Simulation summary

With r2SCAN ΔSCF, we obtain for a Ta atom (bonded to 3 O at 2.04 to 2.09 Å and 5 N at 2.09 to 2.52 Å; 0.5 Å outside the electrode's outer plane) in a stack of sandwich of non-crystalline HfO<sub>2</sub> between TaN(001) slabs (oxygen content raised by 4.8 atoms per nm²) (remark: atoms' shifts narrowly missed their lab check; one small model of the interface; the stack has a lower, rebuilt form) a Ta 4f BE shift vs. TaF<sub>5</sub>(g) (solid from E<sub>F</sub>, gas from E<sub>vac</sub>) of -10.69 eV and a Ta 4f BE shift vs. the electrode-interior average of 1.17 eV.